Crystal, Space group, Case, Functional, Remark, Result
6R-calcium disilicide, -, at the r2SCAN equilibrium geometry, HSE06, -, "resistivity–mean free path product for transport along a, constant-λ approximation 41.0 ×10⁻¹⁶ Ω m²; product of bulk resistivity and electron mean free path for current along c, with constant mean free path 82.4 ×10⁻¹⁶ Ω m²; ratio λ/⟨σ⟩ of mean free path to direction-averaged conductivity (constant λ) 49.2 ×10⁻¹⁶ Ω m²"
Pt5Se4, P21/c, "r2SCAN structure, axes b < a < c", HSE06, -, ratio λ/⟨σ⟩ of mean free path to direction-averaged conductivity (constant λ) 24.5 ×10⁻¹⁶ Ω m²
CaCu5-type YCu5, P6/mmm, -, r2SCAN + SOC, not checked against measurements, "resistivity–mean free path product for transport along a, constant-λ approximation 13.6 ×10⁻¹⁶ Ω m²; product of bulk resistivity and electron mean free path for current along c, with constant mean free path 6.16 ×10⁻¹⁶ Ω m²; product of bulk resistivity and electron mean free path, averaged over current directions, with constant mean free path 9.71 ×10⁻¹⁶ Ω m²"
Zr2Al, I4/mcm, at the r2SCAN equilibrium geometry, LAK, -, "resistivity–mean free path product for transport along a, constant-λ approximation 16.4 ×10⁻¹⁶ Ω m²; product of bulk resistivity and electron mean free path for current along c, with constant mean free path 10.1 ×10⁻¹⁶ Ω m²; ratio λ/⟨σ⟩ of mean free path to direction-averaged conductivity (constant λ) 13.6 ×10⁻¹⁶ Ω m²"
BaNi12B6, R-3m, at the r2SCAN equilibrium geometry, r²SCAN, -, "resistivity–mean free path product for transport along a, constant-λ approximation 14.9 ×10⁻¹⁶ Ω m²; product of bulk resistivity and electron mean free path for current along c, with constant mean free path 18.0 ×10⁻¹⁶ Ω m²; ratio λ/⟨σ⟩ of mean free path to direction-averaged conductivity (constant λ) 15.8 ×10⁻¹⁶ Ω m²"
LiIrB, Fddd, "r2SCAN-relaxed structure, a < b < c", PBEsol, -, "resistivity–mean free path product for transport along a, constant-λ approximation 56.0 ×10⁻¹⁶ Ω m²; ρ₀λ product along b (constant mean free path approximation) 42.3 ×10⁻¹⁶ Ω m²; product of bulk resistivity and electron mean free path for current along c, with constant mean free path 80.0 ×10⁻¹⁶ Ω m²; ratio λ/⟨σ⟩ of mean free path to direction-averaged conductivity (constant λ) 55.6 ×10⁻¹⁶ Ω m²"
MoPt, Pmma, -, HSE06, not checked against measurements, "resistivity–mean free path product for transport along a, constant-λ approximation 9.55 ×10⁻¹⁶ Ω m²; ρ₀λ product along b (constant mean free path approximation) 7.91 ×10⁻¹⁶ Ω m²; product of bulk resistivity and electron mean free path for current along c, with constant mean free path 25.2 ×10⁻¹⁶ Ω m²; product of bulk resistivity and electron mean free path, averaged over current directions, with constant mean free path 11.1 ×10⁻¹⁶ Ω m²"
rock-salt SnAs, Fm-3m, -, LAK, not checked against measurements, ρ₀λ product (constant mean free path approximation) 9.76 ×10⁻¹⁶ Ω m²
Zr3Te, I-4, at the r2SCAN equilibrium geometry, r²SCAN, -, "resistivity–mean free path product for transport along a, constant-λ approximation 39.3 ×10⁻¹⁶ Ω m²; product of bulk resistivity and electron mean free path for current along c, with constant mean free path 51.1 ×10⁻¹⁶ Ω m²; ratio λ/⟨σ⟩ of mean free path to direction-averaged conductivity (constant λ) 42.6 ×10⁻¹⁶ Ω m²"
CdI2-type hafnium ditelluride, -, at the r2SCAN equilibrium geometry, r²SCAN, "without dispersion, so weakly bound layers or chains may lie too far apart; its Fermi surface is small, so slight doping could change this greatly; it has a gap, or nearly one, in some functional, so may be no metal; the lattice has imaginary phonons at 295 K in one or more functionals", "resistivity–mean free path product for transport along a, constant-λ approximation 226 ×10⁻¹⁶ Ω m²; product of bulk resistivity and electron mean free path for current along c, with constant mean free path 1250 ×10⁻¹⁶ Ω m²; ratio λ/⟨σ⟩ of mean free path to direction-averaged conductivity (constant λ) 311 ×10⁻¹⁶ Ω m²"
YCu4Al8, I4/mmm, at the r2SCAN equilibrium geometry, LAK, -, "resistivity–mean free path product for transport along a, constant-λ approximation 18.1 ×10⁻¹⁶ Ω m²; product of bulk resistivity and electron mean free path for current along c, with constant mean free path 16.9 ×10⁻¹⁶ Ω m²; ratio λ/⟨σ⟩ of mean free path to direction-averaged conductivity (constant λ) 17.7 ×10⁻¹⁶ Ω m²"
Lu2Ni3Si5, Ibam, "structure optimized with r2SCAN, axes chosen so that b > a > c", r2SCAN + SOC, -, "resistivity–mean free path product for transport along a, constant-λ approximation 32.6 ×10⁻¹⁶ Ω m²; ρ₀λ product along b (constant mean free path approximation) 21.6 ×10⁻¹⁶ Ω m²; product of bulk resistivity and electron mean free path for current along c, with constant mean free path 19.2 ×10⁻¹⁶ Ω m²; ratio λ/⟨σ⟩ of mean free path to direction-averaged conductivity (constant λ) 23.2 ×10⁻¹⁶ Ω m²"